Computed values

substitutional Al at the Co site 1.9 Å below the Co/Si-terminated CoSi2(110) surface was studied in rev-vdW-DF2 (remark: metastable, as the impurity lies lower away from the site), where its vertical position of Al above the clean surface's outermost atoms equals -1.73 Å, its Δr(Al) relative to the lattice site equals 0.20 Å, its r(Al–nearest Si) equals 2.52 Å, its Al Bader charge equals 1.57 e and its greatest distance moved by a host atom equals 0.44 Å. Within rev-vdW-DF2, substitutional Al at a top-layer Si site of the Si-terminated C54-TiSi2(111) surface (indexed with a < b < c) (remark: the clean surface is partly reconstructed) is found to have a vertical position of Al above the clean surface's outermost atoms of 0.26 Å, a Δr(Al) relative to the lattice site of 0.28 Å, a r(Al–nearest Si) of 2.52 Å, a r(Al–nearest Ti) of 2.69 Å, an Al Bader charge of 0.44 e and a greatest distance moved by a host atom of 0.12 Å. Within rev-vdW-DF2, Cu(111) with one top-layer Cu atom replaced by Al is found to have a vertical position of Al above the clean surface's outermost atoms of 0.16 Å, a Δr(Al) relative to the lattice site of 0.17 Å, a r(Al–nearest Cu) of 2.55 Å, an Al Bader charge of 1.19 e and a greatest distance moved by a host atom of 0.02 Å. Ir(100) with one top-layer Ir atom replaced by Al was studied in rev-vdW-DF2 (remark: the real surface reconstructs, unlike this one), where its vertical position of Al above the clean surface's outermost atoms equals 0.11 Å, its Δr(Al) relative to the lattice site equals 0.11 Å, its r(Al–nearest Ir) equals 2.72 Å, its Al Bader charge equals 1.61 e and its greatest distance moved by a host atom equals 0.03 Å. Al in place of one Ru atom in the top plane of the Ru(10-10) surface was studied in rev-vdW-DF2, where its vertical position of Al above the clean surface's outermost atoms equals 0.08 Å, its Δr(Al) relative to the lattice site equals 0.08 Å, its r(Al–nearest Ru) equals 2.63 Å, its Al Bader charge equals 1.40 e and its greatest distance moved by a host atom equals 0.06 Å.